| crystal | system | method | remark | shortest nonbonded F···Rh distance between adsorbate F and surface Rh [Å] | largest change in d(S–F) from the free to the adsorbed molecule [Å] |
|---|---|---|---|---|---|
| SF6 adsorption complex on clean Rh(111) | molecular adsorption, coverage 1.01 nm⁻² | r²SCAN+rVV10 | at best metastable, as a reacted form is lower in r2SCAN+rVV10 | 3.07 | 0.006 |